Simulation summary

With r²SCAN with hybrid band edges, we obtain for a-AlO1.29N0.14/indium phosphide (remark: a learned potential made the glass; this method failed its lab check) a CBO (AlO1.29N0.14 relative to InP) of 2.608 eV and a VBO (barrier for holes) of 2.542 eV.
Calculations on the P63/mmc technetium (10-11)/Pmn21 copper selenophosphate (010) contact with r²SCAN+rVV10 with HSE06 band edges (remark: this method failed a lab check: a barrier's change between two metals on one substrate) yield an n-type Schottky barrier height of 0.69 eV and a p-type Schottky barrier height of 0.38 eV.
Calculations on the Im-3m molybdenum (111)/P-3m1 hafnium diselenide (0001) contact with r²SCAN+rVV10 with HSE06 band edges (remark: this method failed a lab check: a barrier's change between two metals on one substrate) yield an n-type Schottky barrier height of 0.16 eV and a p-type Schottky barrier height of 0.84 eV.
With r²SCAN with HSE06 band edges, we obtain for the europium disilicide–Ga2AsSb (001) interface (remark: this method failed a lab check: a barrier's change between two contacts on one III–V crystal; this method failed a lab check: a barrier's change between two nitrides or other such compounds on Si or Ge) an n-type Schottky barrier height of -0.11 eV and a p-type Schottky barrier height of 0.52 eV.
With r²SCAN+rVV10 with HSE06 band edges, we obtain for the Fm-3m rhodium (100)/P63/mmc SrAgP (10-10) contact (remark: this method failed a lab check: a barrier's change between two metals on one substrate) an n-type Schottky barrier height of 1.11 eV and a p-type Schottky barrier height of -0.16 eV.
Calculations on the vanadium nitride–gallium nitride (0001) interface with r²SCAN with HSE06 band edges (remark: this method failed its lab check) yield an n-type Schottky barrier height of 1.04 eV and a p-type Schottky barrier height of 2.12 eV.
Calculations on the P63/mmc strontium (10-10)/R-3m copper gallium oxide (01-12) contact with r²SCAN+rVV10 with HSE06 band edges (remark: this method failed a lab check: a barrier's change between two metals on one substrate) yield an n-type Schottky barrier height of 0.37 eV and a p-type Schottky barrier height of 2.07 eV.
With HSE06 hybrid DFT, we obtain for P_Ge substitutional impurity at the PtGe2(100)∥Ge(001) interface (1.55×10¹⁴ per cm²) (remark: the Fermi level reaches a band edge; a lone dopant may differ; an idealized interface; the same calculation in r2SCAN failed its lab check) an electron Schottky barrier height of 0.79 eV and a hole barrier height of -0.04 eV.
With r²SCAN+rVV10 with HSE06 band edges, we obtain for the nickel disilicide (111)/zirconium trisulfide monolayer contact (remark: this method failed a lab check: a barrier's change between two contacts, against spectra) an n-type Schottky barrier height of 0.117 eV and a p-type Schottky barrier height of 1.907 eV.
With r²SCAN with hybrid band edges, we obtain for a-HfO1.71N0.19/gallium nitride (remark: a learned potential made the glass; this method failed a lab check: barrier for electrons) a CBO (HfO1.71N0.19 relative to GaN) of 1.684 eV.
With r²SCAN with HSE06 band edges, we obtain for the rhodium–boron arsenide (001) interface (remark: this method failed a lab check: a barrier's change between two contacts on one III–V crystal; this method failed a lab check: a barrier's change between two nitrides or other such compounds on Si or Ge) an n-type Schottky barrier height of 1.42 eV and a p-type Schottky barrier height of 0.34 eV.
Calculations on a-Al0.7B0.3O1.29N0.14/gallium nitride with r²SCAN with hybrid band edges (remark: a learned potential made the glass; this method failed a lab check: barrier for electrons) yield a CBO (Al0.7B0.3O1.29N0.14 relative to GaN) of 3.254 eV.
With r²SCAN+rVV10 with HSE06 band edges, we obtain for the Pm-3m VRh3 (110)/P-43m copper niobium sulfide (110) contact (remark: this method failed a lab check: a barrier's change between two metals on one substrate) an n-type Schottky barrier height of 1.27 eV and a p-type Schottky barrier height of 1.31 eV.
With r²SCAN with HSE06 band edges, we obtain for the hafnium disilicide–silicon (111) interface, with segregated Al (remark: this method failed its lab check) an n-type Schottky barrier height of 0.53 eV and a p-type Schottky barrier height of 0.59 eV.
With r²SCAN+rVV10 with HSE06 band edges, we obtain for Pnma PtSi(011) on R-3m Sr2NBr(0001) (remark: this method failed a lab check: a barrier's change between two metals on one substrate) an n-type Schottky barrier height of 1.51 eV and a p-type Schottky barrier height of 1.37 eV.
Calculations on the Pnma Ir3Si4 (100)/Pnnm indium monosulfide (101) contact with r²SCAN+rVV10 with HSE06 band edges (remark: this method failed a lab check: a barrier's change between two metals on one substrate) yield an n-type Schottky barrier height of 0.26 eV and a p-type Schottky barrier height of 1.63 eV.
With r²SCAN with HSE06 band edges, we obtain for the YIr2–gallium nitride (000-1) interface (remark: this method failed its lab check) an n-type Schottky barrier height of 0.20 eV and a p-type Schottky barrier height of 2.95 eV.
With r²SCAN+rVV10 with HSE06 band edges, we obtain for Fm-3m Au(100) on Ibam SiSe2(110) (remark: this method failed a lab check: a barrier's change between two metals on one substrate) an n-type Schottky barrier height of 0.51 eV and a p-type Schottky barrier height of 2.14 eV.
Calculations on a-Si0.7Al0.3O1.59N0.18/molybdenum disulfide monolayer with r²SCAN with hybrid band edges (remark: a learned potential made the glass; this method failed its lab check) yield a CBO (Si0.7Al0.3O1.59N0.18 relative to MoS2) of 2.873 eV and a VBO (barrier for holes) of 3.122 eV.
Calculations on Bi(0001) on AlN(10−10) (wurtzite structure) with r²SCAN+rVV10 with HSE06 band edges yield an n-type Schottky barrier height of 3.24 eV.
Calculations on HfNi2Ga on GaAs(110) with r²SCAN with HSE06 band edges (remark: this method failed its lab check) yield an n-type Schottky barrier height of 0.48 eV and a p-type Schottky barrier height of 0.74 eV.
Calculations on a-Zr0.7Ti0.3O2/4H-SiC with r²SCAN with hybrid band edges (remark: a learned potential made the glass; this method failed a lab check: barrier for electrons) yield a CBO (Zr0.7Ti0.3O2 relative to 4H-SiC) of -0.041 eV.
Calculations on CuZn (110) on a Sr-terminated strontium stannate (010) substrate with r²SCAN+rVV10 with HSE06 band edges yield an n-type Schottky barrier height of 0.84 eV.
Calculations on the ScCu2Ga–AlGaAs2 (110) interface with r²SCAN with HSE06 band edges (remark: this method failed its lab check) yield an n-type Schottky barrier height of 0.69 eV and a p-type Schottky barrier height of 1.05 eV.